Relaxed structures from a DFT study of Cd on Ga's site next to In on Ga's site in GaN (P63mc)

They can include metastable forms, forms that only their symmetry keeps from distorting, and reference structures, such as a clean host or a free molecule. Many lattices were held, and may come from another functional. Learned potentials proposed many of the starting structures, and made any amorphous part.

A supercell with the defect (1 Cd, 76 Ga, 1 In and 78 N atoms, charge +1, net moment 2 μB), relaxed in HSE06:
156
Lattice="11.1438 -2.7574 5.1846 -1.592 -8.2721 10.3692 6.3679 -5.5148 -10.3692" pbc="T T T"
N 7.962 -6.467 -8.379
Ga 6.362 -7.367 -7.757
N 6.366 -7.352 -5.813
N 9.554 -7.357 -5.814
N 12.712 -7.358 -5.827
N 4.768 -4.608 -5.798
Ga 6.376 -9.191 -5.191
Ga 9.559 -9.192 -5.179
Ga 4.772 -6.447 -5.169
Ga 7.961 -6.445 -5.169
Ga 11.131 -6.429 -5.175
N 6.384 -9.185 -3.244
N 9.574 -9.167 -3.228
N 12.741 -9.187 -3.233
N 15.919 -9.203 -3.227
N 4.778 -6.444 -3.223
N 7.965 -6.431 -3.223
N 11.149 -6.427 -3.229
N 3.195 -3.709 -3.228
N 6.37 -3.679 -3.231
Ga 7.988 -10.076 -2.592
Ga 11.15 -10.107 -2.593
Ga 14.319 -10.118 -2.591
Ga 4.743 -10.024 -2.627
Ga 12.728 -7.354 -2.587
Ga 15.876 -7.39 -2.554
Ga 6.374 -7.349 -2.589
Ga 9.559 -7.341 -2.587
Ga 4.787 -4.61 -2.591
Ga 7.962 -4.593 -2.592
N 4.762 -9.893 -0.713
N 11.137 -4.604 -0.652
N 7.956 -10.112 -0.632
N 11.143 -10.108 -0.639
N 14.323 -10.101 -0.644
N 9.552 -7.351 -0.636
N 3.159 -7.3 -0.638
N 6.387 -7.318 -0.639
N 12.734 -7.349 -0.638
N 4.788 -4.598 -0.64
N 7.964 -4.586 -0.64
N 3.205 -1.872 -0.638
N 6.526 -12.987 -0.519
Cd 4.761 -11.877 -0.004
Ga 11.161 -11.94 0.005
Ga 14.32 -11.934 -0.012
Ga 9.555 -9.185 0.003
Ga 12.732 -9.185 0.001
Ga 6.381 -9.145 -0.006
Ga 4.779 -6.43 -0.005
Ga 7.972 -6.417 0.001
Ga 11.141 -6.437 0.001
Ga 14.322 -6.438 0.01
Ga 3.196 -3.703 0.002
Ga 6.371 -3.676 -0.002
Ga 8.026 -11.929 0.055
Ga 1.615 -1.009 0.052
N 14.288 -11.906 1.931
N 3.185 -9.187 1.947
N 4.778 -6.438 1.949
N 9.551 -3.686 1.941
N 9.537 -14.705 1.956
N 7.973 -11.948 1.993
N 11.138 -11.942 1.956
N 6.369 -9.192 1.953
N 9.541 -9.2 1.955
N 12.72 -9.183 1.951
N 11.126 -6.462 1.953
N 1.586 -6.432 1.963
N 7.96 -6.435 1.954
N 3.19 -3.687 1.953
N 6.366 -3.678 1.954
N 4.781 -11.971 2.182
Ga 6.416 -12.911 2.632
Ga 9.566 -12.872 2.61
Ga 12.728 -12.856 2.586
Ga 4.775 -10.062 2.617
Ga 7.958 -10.107 2.61
Ga 11.137 -10.106 2.595
Ga 14.309 -10.085 2.595
Ga 9.541 -7.368 2.594
Ga 12.728 -7.356 2.594
Ga 3.185 -7.346 2.584
Ga 6.369 -7.349 2.589
Ga 1.594 -4.592 2.586
Ga 4.779 -4.604 2.591
Ga 7.954 -4.601 2.585
Ga 11.126 -4.638 2.587
Ga 3.193 -1.861 2.609
Ga 6.345 -1.842 2.586
N 14.139 -15.739 4.48
N 12.734 -12.857 4.546
N 1.604 -10.121 4.537
N 11.137 -10.105 4.549
N 3.196 -7.359 4.534
N 6.365 -7.362 4.542
N 9.547 -7.36 4.548
N 12.729 -7.342 4.548
N 1.599 -4.582 4.533
N 4.776 -4.6 4.545
N 7.942 -4.619 4.541
N 11.143 -4.603 4.549
N 6.381 -12.879 4.576
N 9.558 -12.867 4.559
N 4.774 -10.11 4.563
N 7.957 -10.11 4.559
Ga 12.68 -14.681 5.198
Ga 4.778 -11.957 5.187
Ga 7.968 -11.945 5.196
Ga 11.141 -11.935 5.192
Ga 14.306 -11.885 5.176
Ga 3.176 -9.187 5.191
Ga 6.372 -9.191 5.194
Ga 9.55 -9.193 5.194
Ga 12.717 -9.171 5.192
Ga 7.955 -6.453 5.184
Ga 1.621 -6.415 5.154
Ga 4.782 -6.436 5.182
Ga 11.137 -6.446 5.186
Ga 6.363 -3.681 5.186
Ga 9.538 -3.734 5.198
N 12.735 -14.707 7.14
N 7.962 -11.947 7.143
N 11.15 -11.944 7.147
N 3.181 -9.191 7.144
N 6.366 -9.193 7.142
N 9.553 -9.193 7.149
N 1.726 -6.357 7.091
N 4.807 -6.429 7.134
N 7.967 -6.436 7.134
N 11.144 -6.435 7.137
In 0.004 -7.357 7.741
Ga 9.553 -12.866 7.771
Ga 12.742 -12.866 7.775
Ga 1.609 -10.156 7.778
Ga 4.775 -10.115 7.775
Ga 7.956 -10.112 7.774
Ga 11.143 -10.108 7.793
Ga 6.38 -7.354 7.773
Ga 9.554 -7.351 7.773
Ga 3.23 -7.347 7.776
N 4.771 -10.111 9.727
N 7.948 -10.109 9.725
N 3.207 -7.356 9.732
N 6.37 -7.351 9.722
N 9.551 -7.335 9.723
N 11.142 -10.108 9.766
Ga 11.143 -11.981 10.339
Ga 9.524 -9.169 10.343
Ga 7.964 -11.949 10.354
Ga 3.185 -9.196 10.371
Ga 6.355 -9.185 10.353
N 11.144 -12.106 12.274
N 6.319 -9.177 12.307
N 9.417 -9.104 12.296
Ga 7.892 -10.114 12.902
